According to rev-vdW-DF2, Bi4P2Se3 [P-3m1] has a formation energy of -0.2 eV per atom.

According to PET-OMat-S (machine-learned potential), intermetallic Ta7In [Cmmm] has a formation energy of 0.0 eV per atom.

According to RPA@r²SCAN, sodium aluminum telluride (NaAlTe2) [P-3m1] (remark: doubtful: it includes the strain energy of another functional's geometry) has a formation energy of -0.8 eV per atom.

According to r²SCAN+rVV10, WIr2 [C2/m] has a formation energy of -0.2 eV per atom.